First-principles data

With DFT (PBEsol), we obtain for TiSb2 [I4/mcm] (+1% biaxial strain in the (001) plane) an E(ε) − E(0) of 2.601 meV/atom and a ⟨σ<sub>∥</sub>⟩ (tension positive) of 1.886 GPa.